gas-phase reaction Ti(NCO)(OMe)3 → Ti(OMe)3 + NCO by a collision-limit estimate on CCSD(T)//PBE0-D3(BJ) (remark: not checked against measurements) -> log10 of an upper bound on the high-pressure rate constant in s⁻¹ (200 °C) -28.0, log10 of an upper bound on the high-pressure rate constant in s⁻¹ (300 °C) -19.7, log10 of an upper bound on the high-pressure rate constant in s⁻¹ (400 °C) -13.9